crystal	system	functional	remark	intrinsic-atomic-orbital (IAO) charge of Hf (ground state) [e]
o-Hf$_{0.5}$Zr$_{0.5}$O$_{2}$(100) on a-SiO$_{2}$	Hf atom (bonded to 2 F at 1.93 to 2.08 Å and 5 O at 2.06 to 2.40 Å; bonded to the added F; 1.1 Å into the orthorhombic Hf0.5Zr0.5O2 from the interface) at an O vacancy with added 2 F (charge +1; spin moment 1 μB; at the interface) in a stack	HSE06	one small model of the interface; the alloy is an ordered stand-in	1.66
amorphous HfO$_{2}$ on single-layer MoS$_{2}$	Hf atom (bonded to 7 O at 2.01 to 2.73 Å; 2.5 Å from the defect's centre; 5.3 Å into the amorphous HfO2 from the interface) at an O vacancy (charge +2; 5.1 Å into the amorphous HfO2 from the interface) in a stack	HSE06 on HSE06+D3(BJ) geometries	one small model of the interface; includes a wider rearrangement of the stack	1.51
HfO$_{2}$ on Si(110) with an interfacial SiO$_{2}$ layer	Hf atom (bonded to 1 H at 1.84 Å and 5 O at 1.92 to 2.30 Å; bonded to the added H; 2.0 Å into the amorphous HfO2 from the SiO2/HfO2 interface nearest the channel's lower face) at interstitial H (charge -1; 0.3 Å into the amorphous HfO2 from the SiO2/HfO2 interface nearest the channel's lower face) in a stack	HSE06	one small model of the interface	1.41
amorphous HfO$_{2}$ on single-layer WS$_{2}$	Hf atom (bonded to 5 O at 1.99 to 2.18 Å and 1 Hf at 3.56 Å; 2.0 Å from the defect's centre; 5.1 Å into the amorphous HfO2 from the interface) at an O vacancy (charge +1; spin moment 1 μB; 3.2 Å into the amorphous HfO2 from the interface) in a stack	HSE06 on HSE06+D3(BJ) geometries	one small model of the interface	1.38
a-HfO$_{2}$/a-InGaZnO$_{4}$ stack	Hf atom (bonded to 6 O at 2.02 to 2.35 Å; bonded to the added O; 0.5 Å into the amorphous HfO2 from the interface) at interstitial O (charge 0; 0.5 Å into the amorphous HfO2 from the interface) in a stack	HSE06	one small model of the interface	1.61
HfO$_{2}$/SiO$_{2}$/Si$_{0.75}$Ge$_{0.25}$(001) (channel strained to Si)	Hf atom (bonded to 8 O at 2.08 to 2.46 Å; 2.1 Å into the amorphous HfO2 from the SiO2/HfO2 interface nearest the channel's upper face) in a stack	HSE06	one small model of the interface; the alloy is an ordered stand-in	1.53